gas-phase dissociative ionization e⁻ + In(CH2SiMe3)Cl2 → InCl2⁺ + CH2SiMe3 + 2 e⁻ | r2SCAN-D4//ωB97X-D3(BJ) (remark: not checked against measurements) | thermodynamic energy threshold E_thr at 0 K 10.74 eV
electron-impact ion-pair formation from gas-phase SbO₂Br giving SbOBr⁺ and O⁻ | r2SCAN-D4//ωB97X-D3(BJ) (remark: not checked against measurements) | thermodynamic energy threshold E_thr at 0 K 10.58 eV
gas-phase dissociative ionization e⁻ + PMe2(OSiMe3) → PMe(OSiMe3) + CH3⁺ + 2 e⁻ | B2GP-PLYP-D3(BJ)//ωB97X-D3(BJ) (remark: not checked against measurements) | thermodynamic energy threshold E_thr at 0 K 12.75 eV
Cu⁺ formation with allyl radical loss by electron impact in the gas phase (e + Cu(C3H5) → Cu⁺ + C3H5 + 2e) | ωB97M-V//ωB97X-D3(BJ) (remark: not checked against measurements) | thermodynamic energy threshold E_thr at 0 K 9.49 eV
SbClBr + Br⁻ channel of DEA to gaseous SbClBr₂ | CCSD(T)//ωB97X-D3(BJ) (remark: not checked against measurements) | thermodynamic energy threshold E_thr at 0 K -0.52 eV
reaction AuCl(PH₃)(g) + e⁻ → Au(PH₃)⁺(g) + Cl(g) + 2e⁻ | PBE0-D3(BJ)//ωB97X-D3(BJ) (remark: not checked against measurements) | thermodynamic energy threshold E_thr at 0 K 10.99 eV
dissociative electron capture by Mo(C₂H₄) in the gas phase to form Mo⁻ and C₂H₄ | B2GP-PLYP-D3(BJ)//ωB97X-D3(BJ) (remark: not checked against measurements) | thermodynamic energy threshold E_thr at 0 K 0.31 eV
the gas-phase dissociative electron attachment e⁻ + BiMe2 → BiMe⁻ + CH3 | ωB97M-V//ωB97X-D3(BJ) (remark: not checked against measurements) | thermodynamic energy threshold E_thr at 0 K 0.74 eV